ZnGaInO₄, struck O lattice atom, layered, Ga/Zn ordering, b < a < c, PKA with 2 Ga and 2 Zn nearest neighbours, 182 atoms at 0 K, fired in the [1 -0.3 -0.75] direction, 42° from the closest bond, track passing 0.3 Å from the O atom 2.6 Å ahead, one simulation of a 24.8 eV kick by r2SCAN molecular dynamics -> number of vacant Ga sites left 0.00, number of vacant In sites left 0.00, number of vacant O sites left 1, number of vacant Zn sites left 0.00, number of atoms left out of place (interstitial, shifted or on another element's site) 2, number of atoms that took a like atom's site 0.00
cubic GaP in F4̄3m, No. 216, struck Ga lattice atom, 144-atom simulation box at 0 K, one trajectory at recoil energy 14.3 eV, 4 bonded P neighbours, knock-on direction tilted approx. 3° from [110] and 38° from the direction towards one of them, Ga atom 3.9 Å forward along the recoil axis and 0.2 Å off it by r2SCAN molecular dynamics -> number of vacant Ga sites left 1, number of vacant P sites left 0.00, number of atoms left out of place (interstitial, shifted or on another element's site) 1, number of atoms that took a like atom's site 0.00, final distance of the struck atom from its site 4.6 Å